Calculated properties

## CuSc3SiS7 (R-3)
r2SCAN results
volume: 20.7 A^3/atom

## Co2O3 (I41/amd, no. 141)
r²SCAN+U results
maximum magnetic moment on an individual atom: 2.43 μB
saturation magnetization: 0.00 T
lowest energy among non-FM spin configurations, referenced to FM: -4 meV per magnetic atom

## La10Mg4Sn5O30 (P-1, no. 2)
r2SCAN results
density: 6.53 g/cm3
energy above the convex hull of competing phases: 93 meV per atom
E_coh: 5.94 eV/atom

## Ni3Al2Ge2 (R-3m, no. 166)
PBEsol results
magnetization M: 0.00 μB per atom

## Mn2Si4O11 (P-1, no. 2)
r²SCAN+U+rVV10 results
magnetization M: 0.00 μB per atom

## AcSBr (Pnma, no. 62)
r²SCAN+rVV10 results
K0: 56 GPa

## Pd5Pt3As2Te14 (P-3m1, no. 164), (0001) slab, slab: large
r2SCAN results
energy of hydrogen adsorption with the regularized-restored SCAN (r²SCAN) functional: -0.32 eV
energy of sulfur adsorption with the regularized-restored SCAN (r²SCAN) functional: 0.03 eV
E_ads(H) − E_ads(S) (r2SCAN): -0.35 eV

## KGaO2 (I-42d, no. 122)
r2SCAN results
calculated minimum direct band gap: 3.81 eV

## MnFe5Co6 (Immm)
r2SCAN results
formation energy per atom: -0.23 eV/atom

## Sc2C (P-3m1, no. 164), (0001) slab
r2SCAN results
WF: 3.77 eV

## Zr5In7Ga5Sn3 (F222, no. 22), (101) slab
r2SCAN results
WF: 4.11 eV

## LaErO3 (P3m1, no. 156)
r2SCAN results
K0: 135 GPa

## Nb2VAl (Fm-3m), (211) surface
r²SCAN+rVV10 results
surface energy γ: 2.50 J/m²

## Ta2Fe3Ge2 (R3m, no. 160), (0001) slab, ISPIN = 1
r2SCAN results
remark: may be polar
surface energy γ: 2.14 J/m²

## La2Ce2O7 (Fd-3m, no. 227), (110) slab
r²SCAN+rVV10 results
surface energy γ: 1.16 J/m²

## Zn3As2Se6 (I-43m, no. 217), (110) slab
r²SCAN+rVV10 results
ionization energy: 5.86 eV

## Co7Ir3 (Amm2, no. 38)
r2SCAN results
K0: 212 GPa

## Mg2Ga2Al4O11 (C2/m, no. 12), (100) slab
r2SCAN results
surface energy γ: 0.90 J/m²

## Mg3Cu2Be (Fd-3m, no. 227)
r2SCAN results
formation energy per atom: -0.09 eV/atom

## Zr36ReAl17C18 (P-6m2, no. 187)
r2SCAN results
density: 5.54 g/cm3
energy above the convex hull of competing phases: 78 meV per atom
E_coh: 6.41 eV/atom
density of states at the Fermi level: 0.37 per eV per atom

## Bi3S4 (R-3m)
r²SCAN+rVV10 results
volume: 26.2 A^3/atom

## Ca2LaYGa2O8 (P21/m, no. 11)
r2SCAN results
density: 4.63 g/cm3
energy above the convex hull of competing phases: 6 meV per atom
E_coh: 5.97 eV/atom

## Cr3O5 (Cmcm, no. 63), (110) slab
r²SCAN+rVV10 results
WF: 4.86 eV

## Ti2OsIr2Ge2 (I-42d, no. 122), (101) slab
r2SCAN results
remark: may be polar
surface energy γ: 2.13 J/m²